Computed values

the step in which adsorbed RuCl2(CO)3 and adsorbed Zn react to give adsorbed RuCl(CO)3 and adsorbed ZnCl on Ru(0001) was studied in harmonic transition-state theory on rev-vdW-DF2 (remark: this method missed its lab check on barriers; a ligand is bound by another atom than usual; only an estimate, as no saddle converged), where its log10 of the backward rate constant in s⁻¹ (300 °C, per site at unit coverages) equals 7.1.
Within harmonic transition-state theory on rev-vdW-DF2, the reaction Rh(CF3C(O)CC(CF3)O)* → Rh* + CF3C(O)CC(CF3)O* on Rh(100) (remark: this method missed its lab check on barriers) is found to have a log10 of the backward rate constant in s⁻¹ (300 °C, per site at unit coverages) of 4.5.
the reaction Ru(C6H6)* → Ru(cyclo[CCHCHCHCHCH])* + H* on Al/Ru-terminated RuAl(110) was studied in harmonic transition-state theory on r2SCAN+rVV10//rev-vdW-DF2 (remark: the same calculation in rev-vdW-DF2 missed its lab check on barriers; an adsorbate's ring lies on the surface, and has nearly left its metal; the slab's lower magnetic state isn't used), where its log10 of the backward rate constant in s⁻¹ (300 °C, per site at unit coverages) equals 2.1.
the reaction HCOOH* → HCO* + OH* on Mo(110) precovered with 4.5 N(CH3)2 per nm² (1.12 nm² cell) was studied in harmonic transition-state theory on RPBE//rev-vdW-DF2 (remark: the layer rearranges into a higher form than its reference, and a lower one may exist), where its log10 of the backward rate constant in s⁻¹ (300 °C, per site at unit coverages) equals -3.0.
Within harmonic transition-state theory on RPBE//rev-vdW-DF2, the reaction CH3OH* → CH2OH* + H* on Ir(111) precovered with 7.8 CO per nm² (1.03 nm² cell) (remark: the layer rearranges into a higher form than its reference, and a lower one may exist) is found to have a log10 of the backward rate constant in s⁻¹ (300 °C, per site at unit coverages) of 5.5 and a log10 of the reaction probability per collision from the gas (300 °C, if the layer doesn't block it) of -20.3.
SiH2Cl2* → SiHCl2* + H* on Co/Si-terminated CoSi(100) with 2.6 acac per nm² (1.56 nm² cell, acac: acetylacetonate) was studied in harmonic transition-state theory on rev-vdW-DF2 (remark: this method missed its lab check on clean surfaces' barriers), where its log10 of the backward rate constant in s⁻¹ (300 °C, per site at unit coverages) equals 4.6.